Compound	Symmetry	System	Theory	Remark	Bulk modulus K [GPa]
Hg2ZnSTe2	I-4m2	-	Stillinger-Weber (force field)	-	51
NbMo6Cr	Cmmm, no. 65	-	DFT (PBEsol)	-	264
ReNi4	I4/m, no. 87	-	r2SCAN meta-GGA	-	272
BaNi2Si	P63/mmc	-	DFT (PBEsol)	-	80
In2Pd6B	Fm-3m, no. 225	-	r2SCAN meta-GGA	-	162
L21 ZrCo2Al	-	same cell size and shape as ZrCo2Ga	DFT (PBEsol)	-	184
MnNi2	Immm, no. 71	-	SevenNet-l3i5 (machine-learned potential)	not the ground state	123
NiAgIn2	P21/m, no. 11	-	DFT (PBEsol)	-	91
Co8Pt	I4/mmm, no. 139	-	DFT (PBEsol)	-	244
Ti3VC2P2	P-3m1	-	PET-OMat-S (machine-learned potential)	-	188
Ba3PbW2O6F8	P1, no. 1	-	PET-OMat-S (machine-learned potential)	-	42
Ca2LaPt2PdCd3	Amm2, no. 38	-	PET-OMat-S (machine-learned potential)	-	68
SiBr3	R-3	-	r2SCAN+D3(BJ)	-	8
Nb2VCr	P4/mmm	on the lattice of Nb2VMo	MACE-MPA-0 (machine-learned potential)	-	128
Hf4Ru3Zn	P4/mmm, no. 123	same cell size and shape as Hf4Fe3Zn	SevenNet-l3i5 (machine-learned potential)	-	219
Cd4ZnGaN2	P-6m2, no. 187	same cell size and shape as Co4ZnGaN2	DFT (PBEsol)	-	605
FeNO4	C2, no. 5	-	PET-OMat-S (machine-learned potential)	-	40
Pd7Pb	Fm-3m, no. 225	-	PET-OMat-S (machine-learned potential)	-	142
Pd2PtFe5	Cmmm, no. 65	-	EAM (force field)	-	156
Zr5Tl	P-62m, no. 189	-	PET-OMat-S (machine-learned potential)	-	89
Y2Co5Sb2	P4/mmm	-	DFT-LDA	-	131
La2AsBi	P4/mmm, no. 123	same cell size and shape as Y2AsBi	DFT (PBEsol)	-	114
Ti4FeCu3	P4/mmm, no. 123	-	DFT (PBEsol)	-	155
LaIrGa2	Cmcm, no. 63	-	PET-OMat-S (machine-learned potential)	-	88